Computed values

## Sb2Ge3O9, two-dimensional structure, +1.5% uniaxial strain in its plane, at right angles to a shortest lattice vector
LDA results
theoretical E_gap: 4.07 eV